Computed values

BEEF-vdW predicts that YCu2Si2 (I4/mmm) has an energy of formation of -0.57 eV/atom. revTPSS predicts that Mo2BP (P6_3/mmc) has an energy of formation of -0.43 eV/atom. r²SCAN+D3(BJ) gives WVO5 (P4/n) an energy of formation of -2.41 eV/atom. DFT (r2SCAN) predicts that ZnAu2Mg3 (Cmmm) has an energy of formation of -0.45 eV/atom. rVV10 predicts that PtHgCl6 (C2/m) has an energy of formation of -0.65 eV/atom. PET-MAD-S 1.6 (machine-learned potential) predicts that TaHf2CN (R3m) has an energy of formation of -1.15 eV/atom. DFT (r2SCAN) gives Zn7MgS6O2 (P3m1) an energy of formation of -1.20 eV/atom. hybrid DFT (HSE06) predicts that Rh3LaB (Pm-3m) has an energy of formation of -0.89 eV/atom. DFT (LDA) gives Sn4PbSeTe4 (I4mm) an energy of formation of -0.28 eV/atom. vdW-DF-cx gives AuPdPtZr (Pmmm) an energy of formation of -0.64 eV/atom. PET-OMat-S (machine-learned potential) gives L12 Rh3Ta an energy of formation of -0.61 eV/atom. DFT (r2SCAN) gives MoKLiSe4 (I-4) an energy of formation of -0.80 eV/atom.